DFT results

| formula | symmetry | method | remark | E_f [eV per atom] |
|---|---|---|---|---|
| Sc6GeS5 | C2/m, no. 12 | SevenNet-0 (machine-learned potential) | - | -1.7 |
| Nb2CrRu | P4/mmm | mBEEF | doubtful: it includes the strain energy of another functional's geometry | -0.2 |
| Li2CaY3S6 | C2/m | SG4 | - | -1.9 |
| Mg11YCu | C2/m, no. 12 | SevenNet-0 (machine-learned potential) | - | 0.0 |
| Mg2TeCl2 | R-3m, no. 166 | DFT-LDA | - | -1.4 |
| Be2SnSiSb3As | P1, no. 1 | GGA-PBEsol | - | 0.0 |
| TiW4 | I4/m, no. 87 | HSE06 hybrid DFT | doubtful: it includes the strain energy of another functional's geometry | 0.0 |
| YPtAl | Pnma, no. 62 | OFR2 | doubtful: it includes the strain energy of another functional's geometry | -1.2 |
| Cs2AgPbCl6 | Fm-3m, no. 225 | GGA-PBEsol | - | -1.4 |
| La6NSe3S2 | C2/m, no. 12 | BEEF-vdW | doubtful: it includes the strain energy of another functional's geometry | -1.9 |
| La5PbSiO12 | C2, no. 5 | r2SCAN meta-GGA | - | -3.0 |
| Ag3CuIn3 | P63/mmc, no. 194 | optPBE-vdW | doubtful: it includes the strain energy of another functional's geometry | 0.1 |
| Hf4ZrFe5 | P4/mmm | r2SCAN meta-GGA | doubtful: it includes the strain energy of another functional's geometry | -0.1 |
| HfSi3O8 | Immm, no. 71 | SevenNet-l3i5 (machine-learned potential) | - | -2.7 |
| RuWNiCuAl4 | Fmm2, no. 42 | HSE06 hybrid DFT | doubtful: it includes the strain energy of another functional's geometry | -0.4 |
| Cd2Zn3S3Se2 | R3m, no. 160 | PET-MAD-S 1.6 (machine-learned potential) | - | -0.9 |
| La3RhSe2 | I4/mmm | optB88-vdW | doubtful: it includes the strain energy of another functional's geometry | -1.6 |
| Sb4SeTe5 | P2/m, no. 10 | rev-vdW-DF2 | - | -0.2 |
| ZrTa3Pt2Ge4 | Cm, no. 8 | GGA-PBEsol | - | -0.5 |
| Y8Cu3Au3Zn2 | I4/mmm, no. 139 | MACE-MPA-0 (machine-learned potential) | - | -0.5 |
| Ni2MoGe3 | Pmc21, no. 26 | GGA-PBEsol | - | -0.3 |
| Mg3Pt2PdGa3 | P-62m | HSE06 hybrid DFT | doubtful: it includes the strain energy of another functional's geometry | -0.7 |
| ZrGe2O6 | P-31m, no. 162 | GGA-PBEsol | - | -2.3 |
| 6H-BaFeO3 | - | N12 | doubtful: it includes the strain energy of another functional's geometry | -1.9 |